DFT results

| Crystal | Symmetry | Theory | Modulus of rigidity (Hill average) [GPa] | E_Hill [GPa] | Poisson's ratio (Voigt–Reuss–Hill average) | v_L (polycrystal) [km/s] | Polycrystalline transverse sound velocity [km/s] | Debye characteristic temperature from elastic data [K] |
|---|---|---|---|---|---|---|---|---|
| Pt5Al3 | Cmmm | MACE-MPA-0 (machine-learned potential) | 73.05 | 196.7 | 0.347 | 4.583 | 2.220 | 302.6 |